Simulation summary

CuSr2Ba (space group P4mm) by DFT-HSE06 => computed E_g 0.00 eV
InPS3 (space group Cmc21) by HSE06+D3(BJ) => computed E_g 0.81 eV
Sr2TeBr2 (space group R-3m), +2.25% uniaxial strain along [0001] by DD-RSH-CAM => computed E_g 4.83 eV
Mo2CSi (space group P63/mmc) by HSE12 => computed E_g 0.00 eV
PbHg2ZnTe4 (space group R3m) by CAM-B3LYP+SOC => computed E_g 2.70 eV
Ga2AlBP4 (space group R3m), -2.25% biaxial strain in the (11-20) plane, other dimensions held by DFT-HSE06 => computed E_g 1.51 eV
Zn3Mg2S3Te2 (space group R3m), +2% strain along the [1-100] axis, no transverse cell relaxation by DFT-HSE06 => computed E_g 1.49 eV
Cs2ZrBr5I (space group I4mm), -0.8% biaxial strain in the (100) plane by DD-RSH-CAM => computed E_g 4.65 eV